Computed values

rVV10 run on rhombohedral GeBi2S2Te2 in R3m, rhombohedral finished: elastic constant C44 = 23.92 GPa, Poisson's ratio (Hill average) = 0.256
PET-OMAD-S (machine-learned potential) run on tetragonal Sr2SbBr in I41/amd, tetragonal finished: elastic constant C44 = 13.27 GPa, Poisson's ratio (Hill average) = 0.217, longitudinal speed of sound in a polycrystal = 3.442 km/s, transverse speed of sound in a polycrystal = 2.069 km/s, elastic Debye temperature = 208.8 K